First-principles data

Formula  Symmetry  Case  Theory  Calculated VBM–CBM gap [eV]
(001) Au₈Zn₂Sn surface  C2/m, No. 12  12.8 Å slab  optB88-vdW  0.00